DFT results

The reaction Sn* + 4 F* + 2 NH3(g) → Sn vacancy + SnF2(NH2)2(g) + 2 HF(g) at a top Sn atom (originally bonded to 6 F) on SnF4(001) (1.65 nm² cell) was studied in HSE06-D3(BJ)//r²SCAN+rVV10 (remark: r2SCAN+rVV10 missed its lab check on which materials etch), where its overall ΔE per removed atom equals 4.65 eV. The reaction Zr* + 4 iPrOH(g) → Zr vacancy holding 4 H + Zr(OiPr)4(g) at a top Zr atom (originally bonded to 6 O) on ZrO₂(1̄11) (monoclinic phase, bare surface) (simulation cell with a 1.33 nm² cross-section parallel to the surface) was studied in r²SCAN+rVV10 (remark: this method missed its lab check on which materials etch; the last uptake includes an O atom's return to its site), where its overall ΔE per removed atom equals -0.64 eV. The reaction Sn* + 4 CF3COOH(g) → Sn vacancy holding 4 H + Sn(CF3COO)4(g) at a top Sn atom (originally bonded to 5 O) on bare rutile SnO2(110) (1.29 nm² cell) was studied in rev-vdW-DF2//r²SCAN+rVV10 (remark: r2SCAN+rVV10 missed its lab check on which materials etch; sensitive to the slab's thickness), where its overall ΔE per removed atom equals -1.61 eV. The reaction Sr* + 2 F* + NH3(g) → Sr vacancy + SrF2(NH3)(g) at a top Sr atom (originally bonded to 7 F) on (111) SrF₂ (simulation cell with a 1.29 nm² cross-section parallel to the surface) was studied in r²SCAN+rVV10 (remark: not checked against measurements), where its overall ΔE per removed atom equals 5.93 eV. Within rev-vdW-DF2//r²SCAN+rVV10, the reaction Cu* + 2 Cl* + Hacnac(g) → Cu vacancy + CuCl(acnac)(g) + HCl(g) (acnac = 4-iminopent-2-en-2-olate) at a top Cu atom (originally bonded to 4 Cl) on (001) CuCl₂ (simulation cell with a 1.67 nm² cross-section parallel to the surface) (remark: r2SCAN+rVV10 missed its lab check on which materials etch; a lower magnetic state may exist; its electronic state is in doubt) is found to have an overall ΔE per removed atom of 2.44 eV. The etch reaction MgO(s) + 2 HCl(g) + PEt3(g) → MgCl2(PEt3)(g) + H2O(g) of bulk solid MgO (space group Fm-3m) was studied in r²SCAN+rVV10, where its overall ΔE per removed atom equals 0.21 eV. Within RPBE//r²SCAN+rVV10, the etch reaction LaCl3(s) + HBr(g) → LaCl2Br(g) + HCl(g) of bulk solid LaCl₃ (space group P63/m) (remark: only r2SCAN+rVV10 has a lab check's verdict) is found to have an overall ΔE per removed atom of 1.45 eV. Within HSE06-D3(BJ)//r²SCAN+rVV10, the etch reaction CuCl(s) + CH3OH(g) → Cu(OCH3)(g) + HCl(g) of bulk solid CuCl (space group F-43m) (remark: only r2SCAN+rVV10 has a lab check's verdict) is found to have an overall ΔE per removed atom of 4.03 eV. Within r²SCAN+rVV10, the reaction Sc* + 3 F* + 2 NH3(g) → Sc vacancy + ScF3(NH3)2(g) at a top Sc atom (originally bonded to 6 F) on sixfold-coordinated site on ScF₃(100) (simulation cell with a 1.62 nm² cross-section parallel to the surface) (remark: not checked against measurements; includes a rearrangement of the surface; the vacancy's form may be peculiar to r2SCAN+rVV10) is found to have an overall ΔE per removed atom of 1.98 eV. Within RPBE//r²SCAN+rVV10, the reaction Al* + 3 F* + CO(g) → Al vacancy + AlF3(CO)(g) at a top Al atom (originally bonded to 6 F) on α-AlF₃(011̄2), six-coordinated site (simulation cell with a 1.92 nm² cross-section parallel to the surface) (remark: not checked against measurements) is found to have an overall ΔE per removed atom of 2.81 eV. Within rev-vdW-DF2//r²SCAN+rVV10, the reaction Hf* + 4 F* + 4 HI(g) → HfI4(g) + 4 HF(g) at the added Hf atom (originally bonded to 6 F) on HfF₄(100) plus one HfF₄ unit (simulation cell with a 1.52 nm² cross-section parallel to the surface) (remark: r2SCAN+rVV10 missed its lab check on which materials etch) is found to have an overall ΔE per removed atom of 2.82 eV. Within HSE06-D3(BJ)//r²SCAN+rVV10, the etch reaction MgCl2(s) + CH3COOH(g) → MgCl(CH3COO)(g) + HCl(g) of bulk MgCl2 (space group R-3m) (remark: only r2SCAN+rVV10 has a lab check's verdict) is found to have an overall ΔE per removed atom of 2.55 eV. The reaction Cd* + 2 F* + TMEDA(g) → Cd vacancy + CdF2(TMEDA)(g) (TMEDA = tetramethylethylenediamine) at a top Cd atom (originally bonded to 7 F) on (111) CdF₂ (simulation cell with a 1.50 nm² cross-section parallel to the surface) was studied in rev-vdW-DF2//r²SCAN+rVV10 (remark: not checked against measurements), where its overall ΔE per removed atom equals 2.36 eV. The reaction W* + 6 CO(g) → W(CO)6(g) at the added W atom (originally bonded to 4 W) on W(110) with a single adatom (simulation cell with a 1.77 nm² cross-section parallel to the surface) was studied in r²SCAN+rVV10 (remark: not checked against measurements), where its overall ΔE per removed atom equals -6.28 eV. Within RPBE//r²SCAN+rVV10, the reaction Ni* + 2 F* + 2 H(Me2amd)(g) → Ni vacancy + Ni(Me2amd)2(g) + 2 HF(g) (Me2amd = N,N'-dimethylacetamidinate) at a top Ni atom (originally bonded to 5 F) on (110) NiF₂ (simulation cell with a 1.20 nm² cross-section parallel to the surface) (remark: r2SCAN+rVV10 missed its lab check on which materials etch) is found to have an overall ΔE per removed atom of 2.11 eV. The reaction Zr* + 4 F* + 2 PMe3(g) → Zr vacancy + ZrF4(PMe3)2(g) at a top Zr atom (originally bonded to 6 F) on non-crystalline ZrF₄ (simulation cell with a 1.39 nm² cross-section parallel to the surface) was studied in r²SCAN+rVV10 (remark: not checked against measurements; one site of one small amorphous model), where its overall ΔE per removed atom equals 1.31 eV. Within ωB97M-V//r²SCAN+rVV10, the etch reaction BaF2(s) + 2 HCOOH(g) → Ba(HCOO)2(g) + 2 HF(g) of bulk solid BaF₂ (space group Fm-3m) (remark: only r2SCAN+rVV10 has a lab check's verdict) is found to have an overall ΔE per removed atom of 3.63 eV. Within rev-vdW-DF2//r²SCAN+rVV10, the reaction Al* + 3 F* + Hdmae(g) → Al vacancy + AlF2(dmae)(g) + HF(g) (dmae = 2-dimethylaminoethoxide) at a top Al atom (originally bonded to 3 F and 3 O) on fluorinated α-phase Al₂O₃(0001) with 10.2 F per square nanometre (reconstructed surface, 1.37 nm² cell) (remark: r2SCAN+rVV10 missed its lab check on which materials etch; the surface has many rebuilt forms, and lower ones may exist) is found to have an overall ΔE per removed atom of 3.30 eV. The etch reaction CuI(s) + 2 PMe3(g) → CuI(PMe3)2(g) of bulk solid CuI (space group F-43m) was studied in RPBE//r²SCAN+rVV10 (remark: only r2SCAN+rVV10 has a lab check's verdict), where its overall ΔE per removed atom equals -1.05 eV. The reaction Hf* + 4 Cl* + CNCH3(g) → Hf vacancy + HfCl4(CNCH3)(g) at a top Hf atom (originally bonded to 4 O and 3 Cl) on chlorinated (1̄11)-oriented slab of monoclinic HfO₂ with 9.2 × 10¹⁴ chlorine atoms per cm² (simulation cell with a 1.31 nm² cross-section parallel to the surface) was studied in rev-vdW-DF2//r²SCAN+rVV10 (remark: not checked against measurements; includes the strain of a crowded layer; may include a rearrangement of the surface), where its overall ΔE per removed atom equals 0.01 eV. The reaction Pb* + 2 F* + H(Me2amd)(g) → Pb vacancy + PbF(Me2amd)(g) + HF(g) (Me2amd = N,N'-dimethylacetamidinate) at a top Pb atom (originally bonded to 7 F) on (111) face of β-PbF₂ (simulation cell with a 1.35 nm² cross-section parallel to the surface) was studied in HSE06-D3(BJ)//r²SCAN+rVV10 (remark: r2SCAN+rVV10 missed its lab check on which materials etch; may include a rearrangement of the surface; the vacancy's form may be peculiar to r2SCAN+rVV10), where its overall ΔE per removed atom equals 3.22 eV. Within HSE06-D3(BJ)//r²SCAN+rVV10, the etch reaction AgCl(s) + HBr(g) → AgBr(g) + HCl(g) of bulk AgCl (space group Fm-3m) (remark: only r2SCAN+rVV10 has a lab check's verdict) is found to have an overall ΔE per removed atom of 2.09 eV. The reaction Hf* + 4 F* + 4 CH3OH(g) → Hf vacancy + Hf(OCH3)4(g) + 4 HF(g) at a top Hf atom (originally bonded to 6 F) on non-crystalline HfF₄ (simulation cell with a 1.39 nm² cross-section parallel to the surface) was studied in ωB97M-V//r²SCAN+rVV10 (remark: r2SCAN+rVV10 missed its lab check on which materials etch; one site of one small amorphous model), where its overall ΔE per removed atom equals 4.83 eV. The reaction Hf* + 4 F* + 2 Hacac(g) → Hf vacancy + HfF2(acac)2(g) + 2 HF(g) at a top Hf atom (originally bonded to 6 F) on amorphous HfOF2 (1.39 nm² cell) was studied in r²SCAN+rVV10 (remark: this method missed its lab check on which materials etch; one site of one small amorphous model), where its overall ΔE per removed atom equals 2.37 eV. The etch reaction CaF2(s) + CO(g) → CaF2(CO)(g) of bulk solid CaF₂ (space group Fm-3m) was studied in RPBE//r²SCAN+rVV10 (remark: only r2SCAN+rVV10 has a lab check's verdict), where its overall ΔE per removed atom equals 2.95 eV. The reaction In* + 3 F* + iPrOH(g) → In vacancy + InF2(OiPr)(g) + HF(g) at a top In atom (originally bonded to 3 O and 3 F) on fluorinated (111) surface of cubic bixbyite In₂O₃, 3.4 F atoms/nm² (simulation cell with a 1.78 nm² cross-section parallel to the surface) was studied in RPBE//r²SCAN+rVV10 (remark: r2SCAN+rVV10 missed its lab check on which materials etch), where its overall ΔE per removed atom equals 4.15 eV. The etch reaction CuO(s) + 2 HCl(g) + 2 NH3(g) → CuCl2(NH3)2(g) + H2O(g) of bulk solid CuO (space group P21/c) was studied in HSE06-D3(BJ)//r²SCAN+rVV10 (remark: only r2SCAN+rVV10 has a lab check's verdict; r2SCAN+rVV10 distorts this crystal's cell), where its overall ΔE per removed atom equals -1.82 eV. The reaction Ga* + 3 F* + HCOOH(g) → Ga vacancy + GaF2(HCOO)(g) + HF(g) at a top Ga atom (originally bonded to 6 F) on sixfold-coordinated site on GaF₃(011̄2) (simulation cell with a 2.01 nm² cross-section parallel to the surface) was studied in ωB97M-V//r²SCAN+rVV10 (remark: r2SCAN+rVV10 missed its lab check on which materials etch), where its overall ΔE per removed atom equals 3.94 eV. The reaction Mn* + 2 Cl* + NH3(g) → Mn vacancy + MnCl(NH2)(g) + HCl(g) at a top Mn atom (originally bonded to 5 Cl) on (101̄4) MnCl₂ (simulation cell with a 1.58 nm² cross-section parallel to the surface) was studied in r²SCAN+rVV10 (remark: this method missed its lab check on which materials etch), where its overall ΔE per removed atom equals 4.14 eV. Within r²SCAN+rVV10, the etch reaction CoO(s) + 2 HCl(g) + pyridine(g) → CoCl2(py)(g) + H2O(g) (py = pyridine) of bulk solid CoO (space group Fm-3m) is found to have an overall ΔE per removed atom of -0.67 eV. Within RPBE//r²SCAN+rVV10, the etch reaction TiO2(s) + 4 CH3SH(g) → Ti(SCH3)4(g) + 2 H2O(g) of bulk solid TiO₂ (space group P42/mnm) (remark: only r2SCAN+rVV10 has a lab check's verdict) is found to have an overall ΔE per removed atom of 1.58 eV. Within ωB97M-V//r²SCAN+rVV10, the etch reaction LaF3(s) + 3 H2O(g) → La(OH)3(g) + 3 HF(g) of bulk solid LaF₃ (space group P-3c1) (remark: only r2SCAN+rVV10 has a lab check's verdict) is found to have an overall ΔE per removed atom of 6.81 eV.